Calculated properties

Crystal; Space group; Theory; Remark; Result
Pnna SnWO4(110) on P42/mnm SnO2(100), fit 3; -; r2SCAN+rVV10 with HSE06 band edges; -; "VBM of SnWO₄ relative to SnO₂ 2.11 eV; CBM of SnWO₄ relative to SnO₂ 1.03 eV"
cubic PbTe(100)/cubic Si(110), lattice match 3; -; r2SCAN+rVV10 with HSE06 band edges; -; "VBM of PbTe relative to Si 0.0491 eV; CBM of PbTe relative to Si -0.681 eV"
B1 KF(100)/cubic RbCl(100); -; r2SCAN+rVV10 with HSE06 band edges; -; "VBM of KF relative to RbCl -0.864 eV; CBM of KF relative to RbCl 1.24 eV"
tetragonal NbAs(001) on stannite-type Ag₂ZnSnS₄(001); -; r2SCAN+rVV10 with HSE06 band edges; this method failed a lab check: a barrier's change between two metals on one substrate; "Schottky barrier to the conduction band -0.0647 eV; Schottky barrier to the valence band 1.39 eV"
BiNaF₄; P4/mmm; r2SCAN meta-GGA; -; calculated minimum direct energy gap 5.44 eV
monoclinic XeF₄(102̄)/cubic Ge(110); -; r2SCAN+rVV10 with HSE06 band edges; -; "VBM of XeF₄ relative to Ge -2.83 eV; CBM of XeF₄ relative to Ge 1.15 eV"
film of hexagonal NiAs(101̄0) on orthorhombic Ba₂ZnAs₂(010); -; r2SCAN+rVV10; -; "shortest nearest-neighbour distance across the interface 3.10 Å; interface dipole barrier 2.20 eV"
NbSi2 on SiGe(110); -; r2SCAN with HSE06 band edges; -; "Schottky barrier to the conduction band 0.606 eV; Schottky barrier to the valence band 0.429 eV"
AlPa₃; I4/mmm; r2SCAN meta-GGA; -; "volumetric mass density 13.14 g/cm3; energy relative to competing phases 32 meV atom⁻¹; E_coh per atom 5.81 eV per atom; DOS at the Fermi level 1.59 per eV per atom"
Fm-3m Ni(100) on Fm-3m Au(111), fit 2; -; r2SCAN+rVV10; -; "work of interfacial separation 3.45 J/m²; shortest nearest-neighbour distance across the interface 2.58 Å; contact potential difference (CPD) -0.227 eV"
cubic SrSe(100)/hexagonal MoSe₂(0001); -; r2SCAN+rVV10 with HSE06 band edges; -; "VBM of SrSe relative to MoSe₂ 0.343 eV; CBM of SrSe relative to MoSe₂ 1.88 eV"
orthorhombic ScSi(010) on cubic Cu₃NbS₄(110); -; r2SCAN+rVV10 with HSE06 band edges; this method failed a lab check: a barrier's change between two metals on one substrate; "Schottky barrier to the conduction band 0.943 eV; Schottky barrier to the valence band 1.64 eV"
Fm-3m Au(111) on Pca21 HfO2(100), fit 4; -; r2SCAN+rVV10; -; "shortest nearest-neighbour distance across the interface 2.36 Å; interface dipole barrier 0.311 eV"
Dy/AlGaSb₂(110) Schottky junction; -; r2SCAN meta-GGA; -; interfacial energy γ -2.06 J/m²
P6/mmm TaB2(10-12) on F-43m BP(110); -; r2SCAN+rVV10 with HSE06 band edges; this method failed a lab check: a barrier's change between two metals on one substrate; "Schottky barrier to the conduction band 1.23 eV; Schottky barrier to the valence band 0.722 eV"
Fm-3m RbH(100) on I4/mmm K2HgO2(001); -; r2SCAN+rVV10 with HSE06 band edges; -; "VBM of RbH relative to K₂HgO₂ 0.340 eV; CBM of RbH relative to K₂HgO₂ 0.955 eV"
La₂O₃(0001)–Be(0001) interface; -; r2SCAN+rVV10; -; interface spacing 2.22 Å
β-Al₀.₂₅In₀.₂₅Ga₁.₅O₃/β-Al₀.₅Ga₁.₅O₃ heterostructure, (001) orientation, at the in-plane lattice constant of β-Ga₂O₃; -; a dielectric-dependent hybrid+SOC; -; "CBM of β-Al₀.₅Ga₁.₅O₃ relative to β-Al₀.₂₅In₀.₂₅Ga₁.₅O₃ 0.346 eV; calculated Eg(β-Al₀.₂₅In₀.₂₅Ga₁.₅O₃) 5.04 eV; calculated Eg(β-Al₀.₅Ga₁.₅O₃) 5.39 eV"
Nb3Fe8Al; P3m1; r2SCAN meta-GGA; -; bulk modulus K 161 GPa
film of cubic NiAl(110) on orthorhombic CrB(010); -; r2SCAN+rVV10; -; "work of interfacial separation 4.09 J/m²; shortest nearest-neighbour distance across the interface 2.04 Å; contact potential difference (CPD) -0.162 eV"
film of α-B₆O(101̄1) on cubic MgSe(100); -; r2SCAN+rVV10; -; "work of interfacial separation 1.61 J/m²; shortest nearest-neighbour distance across the interface 1.98 Å; interface dipole barrier 2.17 eV"
tetragonal Ba₂SnO₄(001)/cubic PbS(100); -; r2SCAN+rVV10 with HSE06 band edges; -; "VBM of Ba₂SnO₄ relative to PbS -2.57 eV; CBM of Ba₂SnO₄ relative to PbS 1.41 eV"
orthorhombic Mo₂C(010) on orthorhombic SrSi₆N₈(010); -; r2SCAN+rVV10 with HSE06 band edges; this method failed a lab check: a barrier's change between two metals on one substrate; "Schottky barrier to the conduction band 2.10 eV; Schottky barrier to the valence band 2.34 eV"
film of trigonal Sc₂C(0001) on α-CaF₂(111); -; r2SCAN+rVV10; -; "shortest nearest-neighbour distance across the interface 2.22 Å; interface dipole barrier 2.53 eV"